Computed values

With DFT (PBEsol), we obtain for MnAlTe (F-43m) (remark: not the ground state) a ρ_calc of 5.297 g cm⁻³, a mean NN distance of 2.773 Å, an a-axis lattice constant of 6.405 Å and a mean bond length between the Al site and its 8 nearest neighbours of 2.773 Å. With LDA (VWN), we obtain for monoclinic TiNb5 (C2/m, no. 12) an average DOS within approximately ±0.2 eV of the Fermi level of 1.582 states/eV per atom. Calculations on tetragonal BaMgSiSn2 (I-4m2, no. 119) (fixed BaMgGaSn2 cell) with DFT (PBEsol) yield a lowest optical phonon frequency at Γ (imaginary shown as negative) of 44.67 cm-1. With r2SCAN meta-GGA, we obtain for tetragonal TiNbMoGe (P4mm, no. 99) an average DOS within approximately ±0.2 eV of the Fermi level of 0.683 states/eV per atom, a Fermi velocity averaged over the Fermi surface of 3.582 10⁵ m/s, a ħω_p (directional average) of 4.278 eV, a bare in-plane plasma frequency ω_p,ab of 4.512 eV, a Drude plasma energy ħω_p along the c axis of 3.767 eV and a bulk resistivity × MFP, directional mean of 12.05 10⁻¹⁶ Ω m². Calculations on tetragonal CaNiZnAl2 (I4mm, no. 107) with HISS yield an average DOS within approximately ±0.2 eV of the Fermi level of 0.416 states/eV per atom. With SevenNet-l3i5 (machine-learned potential), we obtain for monoclinic CaSn2O5 (C2/c, no. 15) a lowest optical phonon frequency at Γ (imaginary shown as negative) of -59.51 cm-1. With MVS, we obtain for monoclinic ordered Zr0.5Ti0.5Se2 (P2/m, no. 10) ((100) plane strained biaxially by -3%) a computed band gap of 0.0 eV. Calculations on tetragonal TaPd2Pt (P4/mmm, no. 123) (fixed VPd2Pt cell) with HISS yield an average DOS within approximately ±0.2 eV of the Fermi level of 0.963 states/eV per atom and a Fermi velocity averaged over the Fermi surface of 3.040 10⁵ m/s.